Simulation summary

1. NiAg5In4 (space group C2/m), under biaxial strain of +2.4% in the (001) plane, other dimensions fixed: rMS-RPBEl DOS within ~0.2 eV of E_F 0.445 states/eV per atom
2. Pd4PtNi5 (space group C2/m): BEEF-vdW DOS within ~0.2 eV of E_F 1.473 states/eV per atom, spin polarization near the Fermi level -75.54 %, maximum local spin moment 0.795 Bohr magnetons
3. TaWSe5 (space group C2/c): GAM calculated bandgap 0.00 eV
4. CsTaO3 (space group Pm-3m): HSE06 hybrid DFT average volume per atom 13.8 A^3/atom
5. CaWMnP2 (space group I-4m2), -1% uniaxial strain along [100]: MVS magnetic moment 0.62 μB/atom
6. Al3NbMo4 (space group P4/mmm), under biaxial strain of -1.5% in the (100) plane, other dimensions fixed: mTASK DOS within ~0.2 eV of E_F 0.508 states/eV per atom
7. C4H12CuN2O4 (space group P2_1/c): r2SCAN+D3(BJ) (remark: doubtful) m_h* (harmonic average over directions) 5.021 mₑ
8. Sc7Ni2Te2 (space group Imm2), ε = +3% along [100], all other strain components zero: SevenNet-l3i5 (machine-learned potential) total energy per atom referenced to zero strain 5.422 meV atom⁻¹, stress along the uniaxial loading direction (positive for tension) 2.638 GPa
9. MoCo2Ti (space group P4/mmm), at 10 GPa: PET-MAD-S 1.6 (machine-learned potential) average volume per atom 12.1 A^3/atom
10. Cd4SSe2Te (space group R3m): PET-MAD-S 1.6 (machine-learned potential) average volume per atom 29.4 A^3/atom
11. Sc2Ni6B (space group Fm-3m), +0.8% uniaxial strain along [110]: HSE06 hybrid DFT DOS within ~0.2 eV of E_F 0.530 states/eV per atom, total energy per atom referenced to zero strain -1.972 meV atom⁻¹, stress along the uniaxial loading direction (positive for tension) -1.598 GPa
12. Pt2CuAl (space group Pmmm): HSE06 hybrid DFT average volume per atom 13.8 A^3/atom
13. V7Pd9 (space group I4/mmm): HSE06 hybrid DFT formation energy from the elements -0.23 eV atom⁻¹
14. YRu2AsP (space group I4mm): DFT (PBEsol) formation energy from the elements -0.93 eV atom⁻¹
15. Pb2CdSnSe2S2 (space group Pm), -1.6% biaxial strain in the (100) plane: r2SCAN meta-GGA a-axis lattice constant 7.394 angstrom, unit-cell parameter b 4.117 angstrom, c-axis length 20.04 angstrom, calculated density 7.085 g/cm^3, mean NN distance 2.867 angstrom, shortest center-to-vertex distance in the Pb coordination polyhedron 2.917 angstrom
16. Sc4AlC2Pb (space group P-6m2): HSE06 hybrid DFT average volume per atom 18.2 A^3/atom